According to r²SCAN, Zr4Sn (Imma) has a states at the Fermi level of 0.88 per eV per atom.
At the r2SCAN+rVV10 level, Cs2LiAmI6 (Fm-3m) shows a formation energy of -1.6 eV/atom.